Task: estimate the r2SCAN + Boltzmann transport with a constant mean free path result for SrAlSi (P-6m2) (r2SCAN structure) (remark: this method missed its lab check; the mean Hall coefficient's sign depends on the scattering that is assumed).
Answer: low-field ordinary Hall constant at 295 K for a field applied along the a direction (positive if hole-like) 0.511 ×10⁻¹⁰ m³/C, 295 K low-field ordinary Hall coefficient (B along c, electrons negative, holes positive) -2.67 ×10⁻¹⁰ m³/C and ordinary Hall effect (OHE) coefficient averaged over orientations at 295 K (weak field, negative for electrons) -0.551 ×10⁻¹⁰ m³/C

Q: What does r2SCAN + Boltzmann transport with a constant mean free path give for Bi₃Sr₂ (Pnna, #52) (r2SCAN-relaxed structure, c < b < a) (remark: this method missed its lab check; without dispersion, so weakly bound layers or chains may lie too far apart; so anisotropic that a polycrystal's value can lie far from the mean)?
A: The low-field ordinary Hall constant at 295 K for a field applied along the a direction (positive if hole-like) is 1.65 ×10⁻¹⁰ m³/C, the 295 K ordinary Hall coeff. (low field, B along b, − for electrons, + for holes) is -11.6 ×10⁻¹⁰ m³/C, the 295 K low-field ordinary Hall coefficient (B along c, electrons negative, holes positive) is -9.97 ×10⁻¹⁰ m³/C and the ordinary Hall effect (OHE) coefficient averaged over orientations at 295 K (weak field, negative for electrons) is -6.64 ×10⁻¹⁰ m³/C.

Task: estimate the r2SCAN + SOC + Boltzmann transport with a constant relaxation time result for As₂BaCu₄ (R-3m, #166) (r2SCAN-relaxed structure) (remark: the same calculation in r2SCAN missed its lab check on Hall coefficients for a constant mean free path).
Answer: low-field ordinary Hall constant at 295 K for a field applied along the a direction (positive if hole-like) -11.4 ×10⁻¹⁰ m³/C, 295 K low-field ordinary Hall coefficient (B along c, electrons negative, holes positive) 3.19 ×10⁻¹⁰ m³/C and ordinary Hall effect (OHE) coefficient averaged over orientations at 295 K (weak field, negative for electrons) -6.54 ×10⁻¹⁰ m³/C

Q: What does LAK + Boltzmann transport with a constant relaxation time give for GaLa₃ (Pm-3m, #221) (r2SCAN-relaxed structure) (remark: the same calculation in r2SCAN missed its lab check on Hall coefficients for a constant mean free path; the lattice has imaginary phonons at 295 K in one or more functionals)?
A: The 295 K ordinary Hall coeff. (low field, − for electrons, + for holes) is -1.36 ×10⁻¹⁰ m³/C.